crystal	space group	theory	density [g/cm³]	energy above competing phases [meV/atom]	cohesive energy [eV/atom]	states at Fermi level [per eV per atom]
orthorhombic Sc3Se2S	Immm, #71	DFT (r2SCAN)	4.61	47	5.25	0.50